Calculated properties

Calculations on the (112̄0) facet of Au₂AgZn in R3̄m, rhombohedral (7.2 Å film) with r²SCAN yield a surface energy of 1.04 J/m2.
Calculations on the (110) facet of ordered Hf₀.₆Ti₀.₄N in I4/mmm, tetragonal (8.8 Å film) with r²SCAN yield a surface energy of 1.59 J/m2.
With PBEsol, we obtain for the (001) facet of Ti₅Co₆Ni in Immm, orthorhombic (5.9 Å film) a surface energy of 2.45 J/m2.
Calculations on the (010) surface of Ga3AlP3As in Pmm2 (9.7 Å film) with PET-OMat-S+D3(BJ) (machine-learned potential) yield a surface energy of 1.00 J/m2.
With r2SCAN+SOC, we obtain for the (100) facet of SrPdAuSn₂ in P4/nmm, tetragonal (4.7 Å film) (remark: doubtful: it includes the strain energy of another functional's geometry) a surface energy of 0.76 J/m2.
With r²SCAN, we obtain for the (112̄0) facet of ordered In₀.₂₅Al₀.₇₅N in R3m, rhombohedral (4.8 Å film) a surface energy of 2.05 J/m2.
With PBEsol, we obtain for the (101̄0) facet of MgZrAl in P6̄2m, hexagonal (6.8 Å film) a surface energy of 1.63 J/m2.
Calculations on the (11-20) surface of GaAl3N2P2 in P3m1 (8.7 Å film) with PBEsol+D3(BJ) (remark: doubtful: it includes the strain energy of another functional's geometry) yield a surface energy of 0.89 J/m2.
Calculations on the (112̄0) facet of eta-Ti₃N₂ in R3̄m, rhombohedral (6.0 Å film) with PET-MAD-S 1.6 (machine-learned potential) yield a surface energy of 2.90 J/m2.
With PBEsol, we obtain for the (101) facet of cobalt distannide in I4/mcm, tetragonal (10.2 Å film) a surface energy of 0.95 J/m2.
Calculations on the (112̄0) facet of ε-ditungsten carbide (7.8 Å film) with PBEsol yield a surface energy of 3.68 J/m2.
Calculations on the (101) facet of rutile-type tungsten dioxide (9.4 Å film) with r²SCAN yield a surface energy of 1.09 J/m2.
With PET-MAD-S 1.6 (machine-learned potential), we obtain for the (100) surface of La2AlSi in P21/m (17.5 Å film) a surface energy of 1.12 J/m2.
Calculations on the (010) facet of Ga₃AlSeTe₅ in Cm, monoclinic (6.2 Å film) with LDA (remark: doubtful: it includes the strain energy of another functional's geometry) yield a surface energy of 0.46 J/m2.
With r2SCAN+rVV10, we obtain for the (311) facet of fcc silver (12.2 Å film) (remark: doubtful: it includes the strain energy of another functional's geometry) a surface energy of 1.29 J/m2. When Ag (Fm-3m) is measured, the mean surface energy is 1.13 J/m² (solid-vapor interface).
With r²SCAN, we obtain for the (010) surface of AuGaTe3 in P-1 (19.2 Å film) (remark: doubtful: it includes the strain energy of another functional's geometry) a surface energy of 0.19 J/m2.
Calculations on the (112̄0) facet of Pb₂SnSSe₂ in P3̄m1, trigonal (8.5 Å film) with r2SCAN+rVV10 (remark: doubtful: it includes the strain energy of another functional's geometry) yield a surface energy of 0.42 J/m2.
Calculations on the (110) facet of MnP-type nickel germanide (8.7 Å film) with MACE-MPA-0 (machine-learned potential) yield a surface energy of 1.36 J/m2.
Calculations on the (110) facet of Ca₂LaNi in P4mm, tetragonal (10.0 Å film) with HSEsol (remark: doubtful: it includes the strain energy of another functional's geometry) yield a surface energy of 0.60 J/m2.
With PBEsol, we obtain for the (0001) facet of Ga₃Bi in P6₃/mmc, hexagonal (6.9 Å film) a surface energy of 0.49 J/m2.
With r2SCAN+rVV10, we obtain for the (112̄0) facet of BaFeTeO₆ in P312, trigonal (7.6 Å film) (remark: doubtful: it includes the strain energy of another functional's geometry) a surface energy of 0.95 J/m2.
Calculations on the (100) facet of ordered CsCl₀.₇₅Br₀.₂₅ in I4/mmm, tetragonal (7.0 Å film) with PBEsol yield a surface energy of 0.09 J/m2.
Calculations on the (0001) facet of Pt₇Ag₂ in P3̄1m, trigonal (6.9 Å film) with PBEsol yield a surface energy of 1.63 J/m2.
With vdW-DF3-opt2, we obtain for the (110) surface of TiRhCu in I4mm (11.1 Å film) (remark: doubtful: it includes the strain energy of another functional's geometry) a surface energy of 2.05 J/m2.